Task: estimate the DFT (PBEsol) result for a (100)-oriented SnPtO₄ surface (space group Cmmm, #65) (6.5 Å thick film).
Answer: γ_surf 1.36 J/m^2

Q: What does HSE03 give for Ba₆PtAu₂Zn (space group R3, #146)?
A: The mean density of states in a window of roughly ±0.4 eV centred on EF is 0.705 states/eV per atom.